Computed values

According to r²SCAN, the (101) Li₂ZnSnSe₂S₂ surface [#7] has a surface energy per unit area of 0.4 J/m2.
According to r²SCAN, the (0001) Zr₅AgIn₃ surface [#193] has a surface energy per unit area of 1.6 J/m2.
According to r²SCAN, the (110) surface of Ag24RuSb7O32 [C2] (remark: may be polar) has a surface energy per unit area of 0.7 J/m2.
At the r²SCAN level, the (111) surface of NbNi6Be [Pm-3m] shows a surface energy per unit area of 2.4 J/m2.
According to r2SCAN+rVV10, the (0001) surface of Ti3Hg4B4 [P-3m1] has a surface energy per unit area of 0.7 J/m2.
At the r²SCAN level, the (011) KHg₂InS₄ surface [#23] shows a surface energy per unit area of 0.2 J/m2.
At the r²SCAN level, the (011̄2) BaCa₇N₄Br₄ surface [#160] shows a surface energy per unit area of 0.4 J/m2.
At the r2SCAN+U+rVV10 level, the (100) Mn₂Ti₂F₁₅ surface [#5] shows a surface energy per unit area of 0.4 J/m2.
According to r²SCAN, the (201) LaCu₄Al surface [#65] has a surface energy per unit area of 1.4 J/m2.
At the r²SCAN level, the (010) Ti₃BO surface [#31] shows a surface energy per unit area of 2.5 J/m2.
At the r²SCAN level, the (102) L10 MnPt surface shows a surface energy per unit area of 2.1 J/m2.
According to r²SCAN, the (201̄) Ca₂Zr₅N₈ surface [#12] has a surface energy per unit area of 0.9 J/m2.
According to r²SCAN, the (102) Rh₄GeB surface [#62] has a surface energy per unit area of 1.8 J/m2.
According to r²SCAN, the (100) surface of Mg16Hf16PN31 [Fmm2] has a surface energy per unit area of 1.3 J/m2.
According to r²SCAN, the (311̄) LiCr₄N₅ surface [#12] has a surface energy per unit area of 1.6 J/m2.
At the r²SCAN level, the (11-1) surface of Li7TlAg32F40 [P1] shows a surface energy per unit area of 0.5 J/m2.